Within HISS+SOC, Ag<sub>2</sub>Ga<sub>2</sub>STe<sub>3</sub> (C2, monoclinic) is found to have a computed band gap of 1.68 eV.
Lu<sub>6</sub>WS<sub>12</sub> (R-3, rhombohedral) was studied in HSE06, where its computed band gap equals 1.26 eV.
Within HISS, InGa<sub>2</sub>P<sub>3</sub> (C2/m, monoclinic) is found to have a computed band gap of 1.48 eV.
TiMoRu3Co3 (P-4m2) was studied in PBEsol, where its computed band gap equals 0.00 eV.
MgPt<sub>2</sub>Al (P4/mmm, tetragonal) was studied in PBEsol, where its computed band gap equals 0.00 eV.
Within HSE06, Pt10PdAu (C2/m) is found to have a computed band gap of 0.00 eV.
NaLi<sub>3</sub>H<sub>4</sub>Se<sub>4</sub> (C2, monoclinic) was studied in TASK, where its computed band gap equals 4.66 eV.
OsGa<sub>3</sub> (P4<sub>2</sub>/mnm, tetragonal) was studied in PBEsol, where its computed band gap equals 0.60 eV.
LaPtAsO (P4/nmm, tetragonal) was studied in r2SCAN+rVV10, where its computed band gap equals 0.00 eV.
Within PBEsol, ST12 germanium is found to have a computed band gap of 0.41 eV.
Within TASK, Hf<sub>2</sub>As<sub>2</sub>Se (P-3m1, trigonal) is found to have a computed band gap of 0.40 eV.
Within revM11, B<sub>2</sub>NP (P3m1, trigonal) (under 4 GPa) is found to have a computed band gap of 5.38 eV.
Within PBEsol, AlSiP (R3m, rhombohedral) is found to have a computed band gap of 1.01 eV.
YWN<sub>3</sub> (R3c, rhombohedral) (-2% uniaxial deformation along [11-20]) was studied in DD-PBE0+SOC, where its computed band gap equals 1.91 eV.
YNaO<sub>2</sub> (R-3m, rhombohedral) (in the unit cell of YCuO<sub>2</sub>) was studied in HSE06, where its computed band gap equals 3.17 eV.
Within HSE06, Hf<sub>2</sub>Mn<sub>3</sub>Fe (R-3m, rhombohedral) (+1% uniaxial deformation along [0001]) is found to have a computed band gap of 0.00 eV.